DFT results

formula  symmetry  case  theory  result
AuBiAsBr  R3m, rhombohedral  two-dimensional crystal, 2L  PBE+D3(BJ)  average nearest-neighbor distance ⟨dNN⟩ 2.804 Å; height difference Δz between the highest and lowest atoms 10.74 Å; average layer spacing d_avg 6.719 Å
epsilon-cobalt monosilicide  -  (001) surface plane, 4.4 Å thick layer  DFT (PBEsol)  average nearest-neighbor distance ⟨dNN⟩ 2.264 Å; vertical distance between the film's topmost and bottommost nuclei 2.818 Å; minimum interatomic distance 2.251 Å
intermetallic Fe₂CoNi₂  I4mm, tetragonal  (110) surface plane, 5.2 Å thick layer  DFT (PBEsol)  average nearest-neighbor distance ⟨dNN⟩ 2.425 Å; vertical distance between the film's topmost and bottommost nuclei 3.478 Å; minimum interatomic distance 2.391 Å
PbGe₂C  P-6m2, hexagonal  (11-20) surface plane, 3.9 Å thick layer  DFT (PBE)  average nearest-neighbor distance ⟨dNN⟩ 2.115 Å; vertical distance between the film's topmost and bottommost nuclei 2.934 Å; minimum interatomic distance 1.867 Å